MgAlSbTe (No. 160); HSE06; calculated bandgap energy 2.15 eV
In7AlAs8 (F-43m); r2SCAN+rVV10; E_form -0.38 eV atom⁻¹
zirconium vanadium germanide (ZrVGe) (No. 139); r²SCAN; atomic volume 17.1 Å3/atom
MoO₃-II; G0W0 with the Bethe-Salpeter equation (from r2SCAN); G0W0-BSE energy of the first direct exciton 3.47 eV; Eb (lowest singlet exciton, G0W0 QP levels) 0.87 eV